According to r²SCAN, NiRhF6 [R-3, #148] ((0001) in-plane biaxial strain of -2.4%) has a strain perpendicular to the (0001) plane of 1.909 %.

At the r²SCAN+D3(BJ) level, ZrTiS4 [P-3m1] (-2.25% biaxial strain in the (0001) plane) shows a strain perpendicular to the (0001) plane of 0.932 %.

At the GGA-PBEsol level, MgZnSe2 [R-3m, #166] ((0001) in-plane biaxial strain of +2%) shows a strain perpendicular to the (0001) plane of -1.276 %.

At the r²SCAN level, Sc3In3GaN7 [R3m, #160] ((0001) in-plane biaxial strain of +1%) shows a strain perpendicular to the (0001) plane of -0.461 %.

According to r²SCAN, Mg2SSe [R-3m, #166] ((0001) in-plane biaxial strain of -0.5%) has a strain perpendicular to the (0001) plane of 0.256 %.

At the r²SCAN level, Nb2V3Fe [R-3m, #166] ((0001) in-plane biaxial strain of +1.5%) shows a strain perpendicular to the (0001) plane of -1.619 %.

According to r²SCAN, GaAl5PAs5 [P3m1, #156] ((0001) in-plane biaxial strain of +2.4%) has a strain perpendicular to the (0001) plane of -0.946 %.

According to r²SCAN, wurtzite MgTe [P63mc] (+1.5% biaxial strain in the (0001) plane) has a strain perpendicular to the (0001) plane of -1.215 %.

According to HSE, bismuth oxysulphide [P-3m1, #164] ((0001) in-plane biaxial strain of +2%) has a strain perpendicular to the (0001) plane of -1.960 %.

According to r²SCAN, ZnAl4As4S [R3m, #160] ((0001) in-plane biaxial strain of +1.6%) has a strain perpendicular to the (0001) plane of -0.778 %.

According to r²SCAN, InGa2N3 [P3m1, #156] ((0001) in-plane biaxial strain of -1.2%) has a strain perpendicular to the (0001) plane of 0.590 %.

At the r²SCAN level, tin monocarbide [P3m1, #156] ((0001) in-plane biaxial strain of +2.4%) shows a strain perpendicular to the (0001) plane of -0.802 %.